Relaxed structures from a DFT study of interstitial H near the interface of pseudomorphic In0.5Ga0.5P on GaAs(001)

They can include metastable forms and reference structures, such as a clean host or a free molecule. Learned potentials proposed many of the starting structures, and made any amorphous part.

A periodic cell (As48Ga76HIn20P48, charge +1), relaxed in r2SCAN:
193
Lattice="11.3359 0 0 0 11.3359 0 0 0 33.8213" pbc="T T T"
Ga 0.002 0.003 0.646
Ga 5.67 0.004 0.646
Ga 2.838 2.839 0.611
Ga 8.505 2.838 0.613
Ga 0.003 5.672 0.646
Ga 5.67 5.672 0.646
Ga 2.836 8.506 0.613
Ga 8.505 8.506 0.612
As 1.41 1.444 2.044
As 7.077 1.443 2.048
As 4.266 4.235 2.049
As 9.933 4.234 2.048
As 1.409 7.111 2.048
As 7.077 7.111 2.047
As 4.265 9.902 2.048
As 9.932 9.901 2.049
Ga 2.838 0.009 3.43
Ga 8.504 0.005 3.433
Ga 2.84 5.676 3.433
Ga 8.507 5.675 3.432
Ga 0.007 2.84 3.472
Ga 5.674 2.841 3.476
Ga 0.003 8.506 3.476
Ga 5.674 8.509 3.474
As 4.252 1.416 4.873
As 9.922 1.414 4.869
As 1.427 4.266 4.873
As 7.097 4.267 4.874
As 4.253 7.086 4.874
As 9.917 7.083 4.877
As 1.425 9.937 4.869
As 7.094 9.932 4.877
Ga 5.671 0.007 6.284
Ga 11.334 0 6.282
Ga 2.844 2.846 6.276
Ga 8.519 2.845 6.273
Ga 0.005 5.673 6.284
Ga 5.68 5.682 6.283
Ga 2.843 8.521 6.273
Ga 8.506 8.508 6.286
As 1.421 1.425 7.691
As 7.108 1.421 7.689
As 4.262 4.262 7.7
As 9.927 4.257 7.71
As 1.417 7.112 7.688
As 7.091 7.095 7.713
As 4.257 9.928 7.71
As 9.922 9.922 7.712
Ga 2.818 0.006 9.103
Ga 8.502 0.003 9.121
Ga 0.002 2.819 9.102
Ga 5.715 2.855 9.082
Ga 2.852 5.717 9.082
Ga 8.512 5.677 9.122
Ga 0.001 8.505 9.12
Ga 5.675 8.514 9.122
As 4.307 1.403 10.494
As 9.918 1.428 10.543
As 1.393 4.308 10.493
As 7.098 4.258 10.545
As 4.259 7.101 10.546
As 1.425 9.916 10.543
As 9.925 7.092 10.551
As 7.084 9.925 10.552
Ga 3.135 3.145 11.668
Ga 11.264 11.263 11.919
Ga 5.685 0.003 11.988
Ga 8.504 2.839 11.97
Ga -0.001 5.691 11.986
Ga 5.706 5.707 11.953
Ga 2.839 8.506 11.971
Ga 8.492 8.495 11.966
H 2.151 2.058 12.78
As 7.103 1.411 13.392
As 4.298 4.312 13.42
As 9.911 4.264 13.387
As 1.423 7.091 13.392
As 7.099 7.087 13.402
As 4.246 9.928 13.391
As 9.887 9.902 13.407
As 1.198 1.181 13.615
Ga 5.682 2.811 14.798
Ga 2.812 5.687 14.843
Ga 8.496 5.663 14.843
Ga 5.663 8.499 14.798
Ga 11.324 8.486 14.804
Ga 8.487 11.326 14.849
Ga 11.255 2.871 14.874
Ga 2.863 11.245 14.931
As 4.258 1.438 16.237
As 1.408 4.228 16.237
As 7.065 4.222 16.233
As 4.258 7.102 16.233
As 9.921 7.096 16.237
As 7.063 9.889 16.236
As 9.892 1.423 16.269
As 1.383 9.849 16.277
Ga 5.66 5.66 17.64
Ga 11.327 5.662 17.646
Ga 5.662 11.327 17.647
Ga 2.827 2.826 17.683
Ga 8.473 2.828 17.698
Ga 2.829 8.47 17.703
Ga 8.493 8.494 17.677
Ga 11.325 11.326 17.661
P 1.466 1.327 18.965
P 7.121 1.323 18.976
P 4.189 4.329 18.962
P 9.854 4.327 18.963
P 1.462 6.98 18.978
P 7.132 6.993 18.96
P 4.187 9.994 18.963
P 9.851 9.992 18.969
In 5.654 2.829 20.395
In 11.327 2.828 20.388
Ga 2.827 5.653 20.413
Ga 8.494 5.663 20.404
In 5.663 8.494 20.387
In 11.327 8.494 20.391
Ga 2.828 11.327 20.406
Ga 8.492 11.327 20.41
P 4.109 1.422 21.807
P 9.78 1.423 21.803
P 1.54 4.226 21.808
P 7.209 4.233 21.802
P 4.114 7.09 21.802
P 9.779 7.09 21.805
P 1.541 9.899 21.802
P 7.208 9.897 21.806
Ga 2.826 2.825 23.242
Ga 8.496 2.829 23.236
In 5.663 5.663 23.216
In 11.33 5.662 23.217
Ga 2.829 8.496 23.236
Ga 8.496 8.496 23.239
In 5.662 11.33 23.217
In 11.33 11.331 23.216
P 1.527 1.411 24.641
P 7.197 1.414 24.637
P 4.128 4.245 24.638
P 9.796 4.245 24.638
P 1.529 7.082 24.637
P 7.197 7.081 24.64
P 4.128 9.912 24.638
P 9.796 9.913 24.638
In 5.665 2.831 26.068
In 11.331 2.831 26.069
Ga 2.83 5.665 26.052
Ga 8.498 5.664 26.054
In 5.664 8.499 26.069
In 11.333 8.499 26.068
Ga 2.83 11.331 26.054
Ga 8.498 11.333 26.053
P 4.13 1.402 27.473
P 9.798 1.402 27.474
P 1.531 4.261 27.473
P 7.199 4.261 27.474
P 4.13 7.069 27.474
P 9.798 7.07 27.474
P 1.531 9.928 27.474
P 7.199 9.929 27.474
In 5.666 -0.001 28.92
In 11.334 -0.001 28.92
Ga 2.832 2.833 28.868
Ga 8.5 2.833 28.868
In 5.666 5.668 28.92
In 11.334 5.667 28.92
Ga 2.832 8.501 28.868
Ga 8.5 8.501 28.868
P 1.547 1.443 30.308
P 7.215 1.443 30.308
P 4.118 4.224 30.308
P 9.786 4.224 30.308
P 1.547 7.111 30.308
P 7.215 7.111 30.308
P 4.118 9.892 30.308
P 9.786 9.892 30.308
Ga 2.834 0.002 31.699
Ga 8.502 0.002 31.699
In 0.001 2.836 31.745
In 5.669 2.836 31.745
Ga 2.835 5.67 31.699
Ga 8.503 5.669 31.7
In 0.001 8.504 31.745
In 5.669 8.504 31.745
P 4.191 1.33 33.146
P 9.858 1.329 33.146
P 1.48 4.344 33.146
P 7.147 4.343 33.147
P 4.191 6.997 33.147
P 9.859 6.997 33.146
P 1.479 10.011 33.147
P 7.147 10.012 33.147

A periodic cell (As48Ga76HIn20P48, charge +1), relaxed in r2SCAN:
193
Lattice="11.3359 0 0 0 11.3359 0 0 0 33.8213" pbc="T T T"
Ga 2.83 2.832 0.612
Ga 8.498 2.831 0.612
Ga 5.664 5.665 0.646
Ga 11.332 5.665 0.647
Ga 2.829 8.5 0.612
Ga 8.497 8.499 0.612
Ga 5.663 11.333 0.647
Ga 11.33 11.331 0.645
As 1.4 1.434 2.044
As 7.069 1.436 2.048
As 4.258 4.227 2.049
As 9.925 4.226 2.048
As 1.401 7.104 2.048
As 7.068 7.103 2.047
As 4.256 9.894 2.048
As 9.924 9.893 2.049
Ga 2.829 5.666 3.434
Ga 8.494 5.662 3.432
Ga 2.824 11.332 3.43
Ga 8.493 11.33 3.434
Ga 5.664 2.831 3.476
Ga 11.33 2.826 3.472
Ga 5.66 8.496 3.474
Ga 11.328 8.495 3.476
As 4.235 1.405 4.869
As 9.906 1.404 4.873
As 1.416 4.251 4.869
As 7.084 4.256 4.877
As 4.241 7.073 4.877
As 9.905 7.069 4.874
As 1.415 9.921 4.873
As 7.08 9.92 4.874
Ga 2.834 2.836 6.278
Ga 8.497 2.829 6.28
Ga 5.662 5.664 6.29
Ga 11.325 5.651 6.276
Ga 2.827 8.499 6.28
Ga 8.487 8.49 6.28
Ga 5.648 11.327 6.276
Ga 11.323 11.325 6.28
As 1.409 1.414 7.691
As 7.058 1.418 7.688
As 4.246 4.247 7.712
As 9.912 4.242 7.71
As 1.413 7.063 7.688
As 7.075 7.08 7.713
As 4.241 9.912 7.711
As 9.906 9.907 7.7
Ga 2.828 0.017 9.103
Ga 0.015 2.832 9.102
Ga 5.664 2.833 9.12
Ga 2.831 5.667 9.121
Ga 8.492 5.658 9.122
Ga 5.656 8.495 9.122
Ga 11.315 8.455 9.081
Ga 8.453 11.318 9.082
As 4.252 1.41 10.543
As 9.861 1.441 10.494
As 1.407 4.251 10.544
As 9.91 7.074 10.545
As 1.432 9.862 10.494
As 7.069 9.91 10.546
As 7.079 4.244 10.55
As 4.243 7.087 10.551
Ga 11.024 11.033 11.665
Ga 2.908 2.909 11.925
Ga 8.478 2.835 11.99
Ga 5.675 5.679 11.961
Ga 11.331 5.666 11.966
Ga 2.83 8.484 11.992
Ga 8.463 8.465 11.957
Ga 5.664 11.332 11.967
H 0.782 0.691 12.759
As 7.075 1.408 13.392
As 4.274 4.288 13.407
As 9.908 4.263 13.387
As 1.42 7.063 13.393
As 7.08 7.069 13.402
As 4.245 9.927 13.39
As 9.862 9.876 13.42
As 1.649 1.633 13.614
Ga 8.483 0.023 14.843
Ga 5.683 2.847 14.804
Ga 2.844 5.683 14.849
Ga 8.507 5.674 14.843
Ga 0.023 8.488 14.798
Ga 5.67 8.507 14.798
Ga 11.298 2.914 14.873
Ga 2.924 11.306 14.93
As 9.931 1.438 16.238
As 7.084 4.238 16.237
As 4.27 7.118 16.237
As 9.937 7.116 16.232
As 1.407 9.9 16.238
As 7.079 9.901 16.232
As 4.309 1.462 16.276
As 1.422 4.266 16.268
Ga 0.008 0.007 17.649
Ga 5.676 5.677 17.643
Ga 5.699 0.004 17.667
Ga 2.844 2.845 17.696
Ga 8.507 2.843 17.681
Ga 0.005 5.697 17.663
Ga 2.843 8.507 17.682
Ga 8.51 8.51 17.674
P 1.479 1.34 18.965
P 7.16 1.343 18.977
P 4.206 4.348 18.969
P 9.871 4.345 18.963
P 1.481 7.019 18.976
P 7.148 7.01 18.96
P 4.205 10.011 18.964
P 9.87 10.01 18.962
Ga 2.842 0.007 20.407
Ga 8.517 0.007 20.413
In 0.006 2.843 20.389
In 5.676 2.843 20.391
Ga 2.842 5.678 20.41
Ga 8.507 5.676 20.404
In 0.005 8.516 20.395
In 5.676 8.508 20.387
P 4.127 1.437 21.803
P 9.799 1.438 21.808
P 1.555 4.245 21.803
P 7.224 4.247 21.804
P 4.128 7.106 21.806
P 9.793 7.105 21.803
P 1.556 9.916 21.807
P 7.224 9.912 21.802
In 0.008 0.007 23.221
In 5.674 0.005 23.215
Ga 2.84 2.84 23.237
Ga 8.508 2.841 23.238
In 0.005 5.674 23.215
In 5.674 5.674 23.218
Ga 2.84 8.509 23.239
Ga 8.507 8.507 23.238
P 1.541 1.425 24.641
P 7.207 1.424 24.637
P 4.138 4.255 24.639
P 9.807 4.256 24.639
P 1.539 7.092 24.637
P 7.207 7.092 24.64
P 4.139 9.924 24.639
P 9.806 9.923 24.638
Ga 2.838 0.004 26.054
Ga 8.505 0.004 26.053
In 0.003 2.838 26.069
In 5.671 2.837 26.068
Ga 2.837 5.672 26.053
Ga 8.505 5.672 26.054
In 0.003 8.505 26.068
In 5.671 8.505 26.069
P 4.137 1.408 27.475
P 9.804 1.407 27.474
P 1.537 4.267 27.474
P 7.205 4.267 27.474
P 4.136 7.076 27.474
P 9.804 7.076 27.474
P 1.537 9.935 27.473
P 7.205 9.935 27.474
In 0 0.001 28.92
In 5.669 0.001 28.921
Ga 2.835 2.836 28.868
Ga 8.502 2.835 28.868
In 0 5.669 28.921
In 5.668 5.669 28.92
Ga 2.834 8.504 28.868
Ga 8.502 8.504 28.868
P 1.548 1.444 30.308
P 7.216 1.444 30.308
P 4.119 4.226 30.309
P 9.787 4.225 30.309
P 1.548 7.112 30.308
P 7.216 7.112 30.308
P 4.119 9.893 30.309
P 9.787 9.893 30.308
Ga 2.831 -0.001 31.7
Ga 8.499 -0.001 31.699
In 5.666 2.832 31.745
In 11.334 2.832 31.746
Ga 2.832 5.667 31.7
Ga 8.5 5.667 31.7
In 5.665 8.501 31.745
In 11.333 8.5 31.745
P 4.187 1.326 33.147
P 9.854 1.325 33.146
P 1.476 4.34 33.147
P 7.143 4.34 33.146
P 4.186 6.993 33.147
P 9.855 6.993 33.147
P 1.475 10.007 33.146
P 7.143 10.008 33.147

A periodic cell (As48Ga76HIn20P48, charge +1), relaxed in r2SCAN:
193
Lattice="11.3359 0 0 0 11.3359 0 0 0 33.8213" pbc="T T T"
Ga 2.836 2.833 0.617
Ga 8.503 2.833 0.616
Ga 2.834 8.5 0.616
Ga 8.503 8.502 0.617
Ga 0.002 -0.001 0.651
Ga 5.67 0 0.65
Ga 0.001 5.668 0.65
Ga 5.669 5.667 0.651
As 9.932 4.228 2.05
As 4.263 9.896 2.047
As 1.409 1.437 2.052
As 7.077 1.437 2.052
As 4.264 4.227 2.052
As 1.408 7.104 2.052
As 7.076 7.106 2.051
As 9.933 9.895 2.052
Ga 2.836 5.664 3.439
Ga 8.504 5.666 3.436
Ga 2.838 11.332 3.437
Ga 8.506 11.335 3.439
Ga 0.002 2.832 3.479
Ga 5.671 2.832 3.482
Ga 0.003 8.499 3.482
Ga 5.668 8.502 3.476
As 4.25 1.404 4.878
As 9.921 1.408 4.88
As 1.424 4.253 4.879
As 7.095 4.257 4.878
As 4.248 7.077 4.875
As 9.916 7.073 4.878
As 1.428 9.923 4.878
As 7.09 9.925 4.875
Ga 2.835 2.824 6.285
Ga 8.508 2.833 6.286
Ga 0.001 5.662 6.289
Ga 5.672 5.67 6.282
Ga 2.836 8.495 6.287
Ga 8.5 8.498 6.279
Ga 0.011 11.335 6.288
Ga 5.675 11.334 6.291
As 1.426 1.409 7.719
As 7.091 1.42 7.709
As 9.924 4.245 7.714
As 4.252 4.251 7.693
As 1.415 7.08 7.709
As 7.089 7.082 7.708
As 4.257 9.913 7.708
As 9.918 9.917 7.693
Ga 8.523 0.008 9.11
Ga 0.006 2.828 9.121
Ga 5.671 2.848 9.1
Ga 2.826 5.647 9.11
Ga 8.505 5.665 9.12
Ga 5.672 8.498 9.113
Ga 11.322 8.499 9.101
Ga 2.848 11.322 9.13
As 4.28 1.43 10.53
As 7.092 4.242 10.541
As 4.264 7.056 10.524
As 9.927 7.079 10.541
As 1.405 9.889 10.531
As 7.115 9.904 10.523
As 9.937 1.411 10.551
As 1.424 4.231 10.551
Ga 5.772 0.049 11.909
Ga 5.651 5.634 11.948
Ga 2.783 8.397 11.913
Ga 2.838 2.812 11.972
Ga 8.516 2.836 11.954
Ga 11.334 5.653 11.95
Ga 8.537 8.519 11.952
Ga 0.021 11.332 11.968
H 3.254 10.923 12.383
As 7.104 7.063 13.341
As 4.123 10.047 13.26
As 1.399 1.431 13.422
As 7.114 1.43 13.399
As 4.244 4.245 13.387
As 9.902 4.271 13.382
As 1.4 7.052 13.399
As 9.928 9.929 13.388
Ga 8.532 0.017 14.812
Ga 5.668 2.838 14.79
Ga 11.311 2.858 14.797
Ga 2.817 5.637 14.812
Ga 8.508 5.662 14.843
Ga 11.331 8.502 14.79
Ga 2.78 0.052 14.926
Ga 5.893 8.276 15.018
As 9.925 1.449 16.236
As 1.395 4.234 16.237
As 7.066 4.234 16.228
As 4.211 7.093 16.242
As 9.925 7.114 16.229
As 7.089 9.948 16.244
As 4.268 1.463 16.25
As 1.381 9.89 16.251
Ga 11.323 0.012 17.649
Ga 11.329 5.675 17.641
Ga 5.644 0.019 17.665
Ga 2.822 2.847 17.683
Ga 8.495 2.84 17.674
Ga 5.669 5.657 17.654
Ga 2.815 8.525 17.701
Ga 8.514 8.5 17.689
P 1.465 1.34 18.965
P 7.135 1.342 18.965
P 4.183 4.345 18.969
P 9.857 4.342 18.959
P 1.463 7.006 18.965
P 7.132 7.009 18.96
P 4.189 10.009 18.974
P 9.854 10.015 18.969
Ga 2.823 0.011 20.412
Ga 8.491 0.009 20.413
In 5.661 2.842 20.39
In 11.328 2.843 20.388
Ga 2.825 5.679 20.413
Ga 8.498 5.672 20.404
In 5.664 8.506 20.395
In 11.329 8.509 20.391
P 4.114 1.438 21.804
P 9.782 1.437 21.804
P 1.541 4.244 21.803
P 7.211 4.246 21.802
P 4.114 7.105 21.807
P 9.781 7.104 21.802
P 1.542 9.913 21.805
P 7.21 9.912 21.807
In 5.661 0.007 23.221
In 11.329 0.007 23.22
Ga 2.828 2.841 23.241
Ga 8.497 2.841 23.239
In 5.663 5.673 23.219
In 11.33 5.674 23.218
Ga 2.828 8.509 23.242
Ga 8.497 8.507 23.241
P 1.53 1.424 24.64
P 7.198 1.424 24.639
P 4.13 4.254 24.639
P 9.797 4.255 24.639
P 1.53 7.091 24.639
P 7.198 7.091 24.64
P 4.129 9.923 24.64
P 9.798 9.922 24.639
Ga 2.83 0.005 26.057
Ga 8.498 0.004 26.056
In 5.665 2.838 26.072
In 11.332 2.839 26.071
Ga 2.83 5.672 26.056
Ga 8.498 5.672 26.056
In 5.664 8.507 26.072
In 11.333 8.507 26.072
P 4.132 1.407 27.476
P 9.8 1.407 27.475
P 1.532 4.267 27.475
P 7.2 4.267 27.476
P 4.131 7.075 27.475
P 9.8 7.075 27.475
P 1.532 9.935 27.476
P 7.2 9.935 27.475
In 5.666 0.003 28.924
In 11.334 0.003 28.924
Ga 2.832 2.837 28.872
Ga 8.5 2.837 28.872
In 5.666 5.671 28.924
In 11.334 5.671 28.924
Ga 2.832 8.505 28.872
Ga 8.5 8.505 28.871
P 1.548 1.445 30.311
P 7.216 1.445 30.311
P 4.119 4.226 30.31
P 9.787 4.226 30.311
P 1.548 7.113 30.311
P 7.216 7.113 30.311
P 4.119 9.893 30.311
P 9.787 9.894 30.31
Ga 2.834 0.001 31.704
Ga 8.502 0.001 31.703
In 5.668 2.836 31.749
Ga 2.834 5.669 31.703
Ga 8.502 5.669 31.703
In -0.001 8.503 31.749
In 0 2.835 31.75
In 5.668 8.503 31.75
P 4.191 1.327 33.149
P 9.859 1.326 33.149
P 1.48 4.341 33.15
P 7.147 4.341 33.149
P 4.19 6.994 33.149
P 9.858 6.995 33.149
P 1.479 10.009 33.149
P 7.148 10.009 33.149

A periodic cell (As48Ga76HIn20P48, net moment 1 μB), relaxed in r2SCAN:
193
Lattice="11.3359 0 0 0 11.3359 0 0 0 33.8213" pbc="T T T"
Ga 2.832 2.832 0.622
Ga 8.498 2.832 0.623
Ga 2.83 8.5 0.623
Ga 8.499 8.5 0.622
Ga 5.664 5.665 0.656
Ga 11.333 5.666 0.656
Ga 5.664 11.334 0.657
Ga 11.332 11.332 0.655
As 1.403 1.435 2.052
As 7.069 1.437 2.057
As 4.259 4.227 2.056
As 9.926 4.227 2.055
As 1.402 7.105 2.057
As 7.07 7.104 2.054
As 4.257 9.896 2.055
As 9.926 9.895 2.056
Ga 2.829 -0.001 3.448
Ga 2.831 5.667 3.449
Ga 8.498 5.667 3.447
Ga 8.498 11.334 3.449
Ga 5.664 2.833 3.492
Ga 11.334 2.83 3.485
Ga 5.664 8.5 3.487
Ga 11.332 8.5 3.492
As 4.239 1.409 4.886
As 9.914 1.407 4.881
As 1.418 4.254 4.881
As 7.087 4.259 4.886
As 4.243 7.078 4.884
As 9.908 7.075 4.885
As 1.417 9.928 4.886
As 7.083 9.925 4.883
Ga 11.33 -0.001 6.306
Ga 2.829 2.835 6.302
Ga 8.505 2.834 6.293
Ga 5.664 5.67 6.303
Ga 11.331 5.66 6.296
Ga 2.832 8.505 6.298
Ga 8.495 8.501 6.299
Ga 5.66 11.333 6.301
As 1.412 1.418 7.721
As 7.087 1.416 7.701
As 9.915 4.249 7.719
As 4.25 4.253 7.716
As 1.413 7.079 7.702
As 7.079 7.087 7.721
As 4.244 9.92 7.723
As 9.912 9.915 7.717
Ga 2.826 0.004 9.146
Ga 5.681 2.834 9.115
Ga 11.332 2.833 9.136
Ga 2.833 5.678 9.129
Ga 8.497 5.668 9.137
Ga 5.662 8.504 9.138
Ga 11.332 8.485 9.116
Ga 8.487 11.332 9.13
As 4.268 1.437 10.533
As 9.889 1.431 10.545
As 1.4 4.275 10.545
As 1.393 9.898 10.533
As 7.075 4.254 10.551
As 4.244 7.094 10.558
As 9.911 7.091 10.551
As 7.072 9.921 10.559
Ga 2.875 2.906 11.928
Ga 11.26 11.293 11.926
Ga 5.653 0.006 11.976
Ga 8.484 2.844 11.978
Ga 5.667 5.678 11.969
Ga 11.323 5.681 11.974
Ga 2.824 8.513 11.979
Ga 8.489 8.498 11.973
H 2.545 0.284 12.342
As 1.589 1.241 13.229
As 7.085 1.407 13.394
As 4.253 4.28 13.404
As 9.913 4.256 13.387
As 1.42 7.078 13.394
As 7.097 7.066 13.395
As 4.258 9.911 13.408
As 9.89 9.917 13.404
Ga 8.49 0.001 14.845
Ga 0.005 2.823 14.771
Ga 5.667 2.832 14.789
Ga 2.829 5.675 14.845
Ga 8.506 5.659 14.834
Ga 5.681 8.484 14.787
Ga 11.333 8.498 14.789
Ga 2.878 11.287 14.917
As 9.934 1.435 16.224
As 1.406 4.219 16.224
As 7.074 4.223 16.228
As 4.266 7.106 16.233
As 9.931 7.102 16.227
As 7.07 9.889 16.233
As 4.277 1.449 16.255
As 1.391 9.878 16.254
Ga 11.327 0 17.64
Ga 0.001 5.662 17.629
Ga 5.668 5.662 17.631
Ga 5.676 11.329 17.644
Ga 2.83 2.838 17.674
Ga 8.502 2.827 17.663
Ga 2.835 8.488 17.678
Ga 8.503 8.497 17.665
P 1.471 1.33 18.96
P 7.143 1.327 18.966
P 4.195 4.334 18.962
P 9.862 4.331 18.954
P 1.471 6.991 18.965
P 7.14 6.996 18.956
P 4.194 9.999 18.961
P 9.86 9.999 18.962
In 5.666 2.829 20.376
In 11.333 2.831 20.374
Ga 2.833 5.663 20.401
Ga 8.501 5.663 20.392
In -0.001 8.498 20.375
In 5.668 8.496 20.375
Ga 2.832 11.332 20.397
Ga 8.501 11.331 20.401
P 4.117 1.427 21.801
P 9.788 1.427 21.801
P 1.545 4.232 21.801
P 7.215 4.233 21.798
P 4.119 7.096 21.801
P 9.786 7.094 21.798
P 1.546 9.902 21.801
P 7.213 9.9 21.801
Ga 2.831 2.829 23.232
Ga 8.5 2.831 23.23
In 5.667 5.663 23.207
In 11.333 5.664 23.207
Ga 2.832 8.499 23.231
Ga 8.5 8.496 23.23
In 5.665 11.332 23.208
In 11.335 11.332 23.209
P 1.532 1.414 24.638
P 7.2 1.414 24.636
P 4.132 4.247 24.636
P 9.799 4.247 24.637
P 1.532 7.082 24.636
P 7.2 7.081 24.637
P 4.131 9.915 24.637
P 9.799 9.914 24.636
Ga 2.832 5.664 26.049
Ga 8.499 11.332 26.049
In 5.666 2.83 26.064
In 11.333 2.83 26.064
Ga 8.499 5.664 26.05
In 5.666 8.498 26.064
In 11.334 8.498 26.064
Ga 2.832 11.332 26.051
P 4.131 1.401 27.474
P 9.799 1.401 27.474
P 1.532 4.26 27.474
P 7.199 4.26 27.474
P 4.131 7.069 27.474
P 9.799 7.069 27.474
P 1.531 9.928 27.474
P 7.199 9.928 27.474
Ga 2.831 2.831 28.87
Ga 8.499 2.83 28.869
In 5.665 5.665 28.921
In 11.333 5.664 28.921
Ga 2.831 8.498 28.869
Ga 8.499 8.499 28.869
In 5.665 11.332 28.921
In 11.333 11.333 28.921
P 1.545 1.44 30.311
P 7.213 1.44 30.31
P 4.116 4.222 30.311
P 9.784 4.221 30.311
P 1.545 7.108 30.31
P 7.213 7.108 30.311
P 4.117 9.889 30.311
P 9.784 9.889 30.311
Ga 2.831 5.665 31.705
Ga 8.499 5.665 31.705
Ga 2.831 11.333 31.705
Ga 8.498 11.333 31.705
In 5.665 2.831 31.751
In 11.333 2.831 31.752
In 5.665 8.499 31.752
In 11.333 8.499 31.751
P 4.187 1.324 33.15
P 9.854 1.324 33.151
P 1.475 4.339 33.151
P 7.143 4.338 33.151
P 4.186 6.992 33.151
P 9.854 6.992 33.151
P 1.475 10.006 33.15
P 7.143 10.007 33.151

A periodic cell (As48Ga76HIn20P48, net moment 1 μB), relaxed in r2SCAN:
193
Lattice="11.3359 0 0 0 11.3359 0 0 0 33.8213" pbc="T T T"
Ga 11.335 0 0.646
Ga 2.835 2.836 0.618
Ga 8.502 2.836 0.619
Ga 2.835 8.503 0.619
Ga 8.504 8.505 0.618
Ga 5.668 0.002 0.654
Ga 0.001 5.67 0.654
Ga 5.669 5.67 0.65
As 1.402 1.437 2.043
As 4.264 4.232 2.048
As 7.075 7.109 2.047
As 9.932 9.9 2.049
As 7.075 1.442 2.052
As 9.93 4.231 2.052
As 1.407 7.109 2.052
As 4.262 9.898 2.052
Ga 2.827 0 3.438
Ga 8.504 0.001 3.442
Ga 2.837 5.669 3.442
Ga 8.501 5.673 3.441
Ga -0.001 2.828 3.48
Ga 5.668 2.838 3.485
Ga 0 8.505 3.484
Ga 5.672 8.503 3.483
As 4.237 1.412 4.867
As 9.913 1.41 4.881
As 1.424 4.251 4.867
As 7.09 4.266 4.878
As 4.252 7.078 4.878
As 9.912 7.083 4.876
As 1.422 9.927 4.881
As 7.095 9.927 4.876
Ga 5.656 -0.001 6.272
Ga 2.836 2.838 6.291
Ga 8.497 2.838 6.29
Ga 5.673 5.675 6.303
Ga 11.334 5.657 6.272
Ga 2.837 8.498 6.291
Ga 8.508 8.51 6.299
Ga 11.329 11.33 6.298
As 1.417 1.42 7.705
As 7.053 1.425 7.681
As 4.253 4.253 7.714
As 9.919 4.259 7.702
As 1.421 7.058 7.683
As 7.09 7.093 7.72
As 4.26 9.918 7.702
As 9.921 9.92 7.727
Ga 2.849 0.011 9.111
Ga 8.473 0.025 9.106
Ga 0.01 2.849 9.11
Ga 5.671 2.841 9.124
Ga 2.839 5.672 9.125
Ga 8.51 5.672 9.137
Ga 0.024 8.476 9.107
Ga 5.671 8.511 9.137
As 4.259 1.421 10.548
As 9.865 1.488 10.503
As 1.417 4.256 10.549
As 1.483 9.868 10.505
As 7.081 4.259 10.553
As 4.259 7.086 10.554
As 9.924 7.094 10.555
As 7.09 9.923 10.555
Ga 10.74 10.746 11.368
Ga 2.879 2.879 11.942
Ga 8.486 2.856 11.986
Ga 5.665 5.667 11.964
Ga 11.334 5.671 11.967
Ga 2.855 8.489 11.987
Ga 8.484 8.486 11.993
Ga 5.67 11.335 11.969
H 0.696 0.649 12.708
As 7.087 1.413 13.394
As 4.258 4.273 13.402
As 9.913 4.27 13.398
As 1.426 7.074 13.393
As 7.071 7.059 13.401
As 4.255 9.929 13.4
As 9.872 9.889 13.459
As 1.572 1.556 13.551
Ga 5.677 2.84 14.796
Ga 11.311 2.889 14.848
Ga 2.838 5.677 14.841
Ga 8.5 5.674 14.842
Ga 0.016 8.488 14.805
Ga 5.672 8.5 14.797
Ga 8.484 0.016 14.854
Ga 2.895 11.314 14.899
As 9.929 1.444 16.242
As 7.079 4.232 16.237
As 4.264 7.113 16.237
As 9.936 7.106 16.241
As 1.41 9.896 16.241
As 7.069 9.899 16.243
As 4.293 1.451 16.263
As 1.414 4.255 16.259
Ga 0.005 0.005 17.64
Ga 5.672 5.673 17.636
Ga 5.681 -0.001 17.659
Ga 2.84 2.841 17.681
Ga 8.503 2.841 17.679
Ga 0 5.681 17.656
Ga 2.839 8.504 17.678
Ga 8.508 8.508 17.669
P 1.477 1.337 18.965
P 7.151 1.337 18.975
P 4.201 4.343 18.967
P 9.866 4.339 18.972
P 1.476 7.01 18.974
P 7.146 7.005 18.961
P 4.197 10.007 18.972
P 9.868 10.009 18.963
Ga 2.835 0.004 20.405
Ga 8.511 0.004 20.406
In 0.003 2.836 20.383
In 5.672 2.839 20.383
Ga 2.838 5.674 20.404
Ga 8.503 5.673 20.402
In 0.002 8.511 20.385
In 5.673 8.504 20.381
P 4.123 1.436 21.804
P 9.794 1.434 21.809
P 1.552 4.241 21.804
P 7.219 4.242 21.806
P 4.125 7.103 21.806
P 9.79 7.104 21.804
P 1.55 9.912 21.809
P 7.221 9.908 21.804
In 0.003 0.004 23.218
In 5.671 0.004 23.21
Ga 2.837 2.838 23.235
Ga 8.505 2.838 23.235
In 0.003 5.672 23.21
In 5.671 5.672 23.214
Ga 2.837 8.506 23.235
Ga 8.505 8.506 23.236
P 1.538 1.423 24.642
P 7.205 1.421 24.639
P 4.136 4.254 24.64
P 9.805 4.255 24.639
P 1.537 7.089 24.639
P 7.205 7.09 24.64
P 4.137 9.923 24.639
P 9.804 9.921 24.642
Ga 2.837 0.004 26.053
Ga 8.504 0.004 26.053
In 0.002 2.838 26.067
In 5.67 2.837 26.067
Ga 2.836 5.671 26.052
Ga 8.504 5.672 26.053
In 0.003 8.505 26.067
In 5.67 8.506 26.067
P 4.136 1.408 27.475
P 9.804 1.408 27.475
P 1.536 4.267 27.475
P 7.204 4.267 27.475
P 4.136 7.076 27.475
P 9.804 7.076 27.475
P 1.537 9.935 27.475
P 7.204 9.935 27.475
In 0.002 0.003 28.922
In 5.67 0.003 28.922
Ga 2.836 2.837 28.87
Ga 8.504 2.837 28.87
In 0.002 5.671 28.922
In 5.67 5.671 28.922
Ga 2.836 8.505 28.869
Ga 8.504 8.505 28.87
P 1.55 1.446 30.31
P 7.217 1.447 30.309
P 4.121 4.227 30.31
P 9.789 4.227 30.309
P 1.55 7.114 30.309
P 7.218 7.114 30.31
P 4.122 9.895 30.309
P 9.789 9.895 30.31
Ga 2.836 0.002 31.703
Ga 8.502 0.003 31.702
In 0.001 2.837 31.75
Ga 2.835 5.67 31.703
Ga 8.504 5.67 31.703
In 0.001 8.503 31.749
In 5.669 2.836 31.75
In 5.669 8.505 31.75
P 4.191 1.328 33.148
P 9.857 1.33 33.146
P 1.479 4.344 33.148
P 7.148 4.344 33.147
P 4.19 6.997 33.147
P 9.859 6.996 33.148
P 1.48 10.01 33.146
P 7.147 10.013 33.148
